DFT results

| formula | symmetry | system | functional | calculated band gap [eV] | observed |
|---|---|---|---|---|---|
| TaPd₂P₂ | No. 164 | - | HISS | 0.00 | - |
| OF₂ | No. 141 | under 1 GPa pressure | DD-r²SCANH | 11.61 | - |
| AlBP2 | P3m1 | +2% uniaxial strain along [11-20] | SCAN0 | 1.94 | - |
| SrPd₂In | No. 194 | uniaxial strain ∥ [11-20]: +1% | r²SCAN+SOC | 0.00 | - |
| 1T-HfS₂ | No. 164 | uniaxial strain ∥ [11-20]: +1.5% | r²SCANh | 1.91 | unstrained HfS2 (P-3m1): band gap = 2.0 eV (indirect) |
| MgCd2SnO4 | R3m | on the lattice of MgCd2ZnO4 | HSE06 | 0.00 | - |
| Mg₆GeO₈ | No. 225 | under 6 GPa pressure | GW (G0W0@HSE06) | 7.83 | - |
| CaZn₃O₄ | No. 160 | - | HSEsol | 2.56 | - |